Calculated properties

Calculations on monoclinic C17H13N3OS [P21/m] with r2SCAN+rVV10 yield an energy above the convex hull of 250 meV per atom, a cohesive energy of 5.20 eV per atom and a mass per unit volume of 1.46 g/cm3.